Calculated properties

DFT-PBEsol run on tetragonal Pb3GeSe4 [P4/mmm, no. 123] finished: formation energy = -0.42 eV/atom
DFT-r2SCAN run on CdZnSc4O8 [F-43m] finished: formation energy = -3.15 eV/atom
DFT-r2SCAN run on orthorhombic Mg2Sc4Pd3Zn3 [Imm2, no. 44] finished: formation energy = -0.60 eV/atom
MACE-MPA-0 (machine-learned potential) run on RuRh2Ag [P3m1] finished: formation energy = 0.22 eV/atom
PET-OMat-S (machine-learned potential) run on monoclinic Cd3SSe2 [C2/m, no. 12] finished: formation energy = -0.49 eV/atom
DFT-r2SCAN run on MgBe2ZnSe4 [P-42m] finished: formation energy = -0.99 eV/atom
SCAN run on hexagonal HfVS2Te2 [P-6m2, no. 187] (remark: doubtful: it includes the strain energy of another functional's geometry) finished: formation energy = -0.96 eV/atom
r2SCAN+rVV10 run on Sr2IrRuFe2Si4 [C222] finished: formation energy = -0.54 eV/atom